Simulation summary

At the r2SCAN+rVV10 level, TaMo$_3$Pt$_2$Co$_2$ (Fmm2) shows a density of electronic states g(E) within roughly 0.2 eV on either side of the Fermi level of 0.547 states/eV per atom.
At the v2-sregTM level, TaRhNi2 (P4/mmm) shows a density of electronic states g(E) within roughly 0.2 eV on either side of the Fermi level of 0.321 states/eV per atom and a mean Fermi velocity ⟨v$_F$⟩ of 2.663 10⁵ m/s.
At the DFT-r2SCAN level, Sr$_2$PtCd$_3$Ga$_4$ (P-4m2) shows a density of electronic states g(E) within roughly 0.2 eV on either side of the Fermi level of 0.418 states/eV per atom.
At the DFT-r2SCAN level, NbWPt6 (P4/mmm) shows a density of electronic states g(E) within roughly 0.2 eV on either side of the Fermi level of 1.442 states/eV per atom.
At the BLYP level, Cr$_4$Zn$_2$CS (P-3m1) (remark: not the ground state) shows a density of electronic states g(E) within roughly 0.2 eV on either side of the Fermi level of 0.931 states/eV per atom, a spin polarization near E$_F$ of 15.35 % and a max. atomic spin moment m$_s$ of 0.766 μ_B.
According to r2SCAN+SOC, Mg$_4$ZrAg$_5$ (P4/mmm) has a density of electronic states g(E) within roughly 0.2 eV on either side of the Fermi level of 0.460 states/eV per atom.
According to r2SCAN+SOC, TiRhCoCd (F-43m) has a density of electronic states g(E) within roughly 0.2 eV on either side of the Fermi level of 0.258 states/eV per atom.
At the DFT-r2SCAN level, NdIr2Cd (Pmma) shows a density of electronic states g(E) within roughly 0.2 eV on either side of the Fermi level of 0.830 states/eV per atom.
At the DFT-HSE06 level, MgLuAg$_2$ (P4/mmm) shows a density of electronic states g(E) within roughly 0.2 eV on either side of the Fermi level of 0.461 states/eV per atom and a mean Fermi velocity ⟨v$_F$⟩ of 6.983 10⁵ m/s.
At the DFT (LDA) level, Co$_2$FePd (P4/nmm) shows a density of electronic states g(E) within roughly 0.2 eV on either side of the Fermi level of 0.969 states/eV per atom, a spin polarization near E$_F$ of -59.92 %, an isotropic shear modulus μ (Hill approximation) of 87.34 GPa, a Young's modulus (Voigt–Reuss–Hill average) of 233.5 GPa, an elastic constant C$_{11}$ of 319.0 GPa and an elastic constant C$_{12}$ of 178.9 GPa.
According to DFT-PBEsol, TaW5Mo (Fmm2) (-4.5% biaxial strain in the (001) plane, other dimensions held) has a density of electronic states g(E) within roughly 0.2 eV on either side of the Fermi level of 0.423 states/eV per atom, a strain energy per atom of 157.9 meV/atom and an average of the two in-plane principal stresses (tension taken as positive) of -39.62 GPa.
According to DFT-r2SCAN, Mg$_2$AlSi$_2$ (Immm) has a density of electronic states g(E) within roughly 0.2 eV on either side of the Fermi level of 0.311 states/eV per atom, an isotropic shear modulus μ (Hill approximation) of 30.79 GPa, a Young's modulus (Voigt–Reuss–Hill average) of 81.01 GPa, an isotropic Poisson ratio (VRH) of 0.315, a speed of sound (longitudinal, polycrystalline) of 6.845 km/s and an isotropic aggregate V$_S$ of 3.554 km/s.
According to DFT (LDA), Mo$_4$WAl (C2/m) (+1% biaxial strain in the (001) plane) has a density of electronic states g(E) within roughly 0.2 eV on either side of the Fermi level of 0.590 states/eV per atom.
At the GFN1-xTB (tight binding) level, PbSi$_3$C$_2$Ge$_2$ (P-4m2) shows a density of electronic states g(E) within roughly 0.2 eV on either side of the Fermi level of 0.227 states/eV per atom.
According to DFT-r2SCAN, nickel disilicide (C2/m) has a density of electronic states g(E) within roughly 0.2 eV on either side of the Fermi level of 0.277 states/eV per atom.
At the optPBE-vdW level, PtNi2Ge4 (R-3m) (-2.4% biaxial strain in the (0001) plane) shows a density of electronic states g(E) within roughly 0.2 eV on either side of the Fermi level of 0.395 states/eV per atom, a strain energy per atom of 13.80 meV/atom and an average of the two in-plane principal stresses (tension taken as positive) of -5.745 GPa.
According to LDA+SOC, W2N (P-31m) has a density of electronic states g(E) within roughly 0.2 eV on either side of the Fermi level of 0.567 states/eV per atom.
According to DFT-r2SCAN, Ag$_2$CuSn$_2$ (I4/mmm) has a density of electronic states g(E) within roughly 0.2 eV on either side of the Fermi level of 0.344 states/eV per atom.
At the v2-sregTM level, MnPt3Co2 (Pm) (on the lattice of MnFe3Co2) shows a density of electronic states g(E) within roughly 0.2 eV on either side of the Fermi level of 1.151 states/eV per atom, a spin polarization near E$_F$ of 16.60 % and a max. atomic spin moment m$_s$ of 1.537 μ_B.
According to mBEEF, Hf$_8$In (I4/mmm) has a density of electronic states g(E) within roughly 0.2 eV on either side of the Fermi level of 0.993 states/eV per atom.
According to HSEsol+SOC, NiAs-type aluminum arsenide (+2% uniaxial strain along [0001], other dimensions held) has a density of electronic states g(E) within roughly 0.2 eV on either side of the Fermi level of 0.167 states/eV per atom, a mean Fermi velocity ⟨v$_F$⟩ of 6.626 10⁵ m/s, a strain energy per atom of 3.638 meV/atom and an axial stress under uniaxial loading (tensile positive) of 3.408 GPa.
At the BLYP level, RuPd3Ge2Si2 (P4mm) shows a density of electronic states g(E) within roughly 0.2 eV on either side of the Fermi level of 0.237 states/eV per atom, a spin polarization near E$_F$ of 21.40 % and a max. atomic spin moment m$_s$ of 0.469 μ_B.
According to mBEEF, ZrNbGa (I4/mmm) (+3% uniaxial strain along [110]) has a density of electronic states g(E) within roughly 0.2 eV on either side of the Fermi level of 0.857 states/eV per atom.
According to vdW-DF-C09, LaTaSbO$_6$ (P312) has a density of electronic states g(E) within roughly 0.2 eV on either side of the Fermi level of 0.460 states/eV per atom.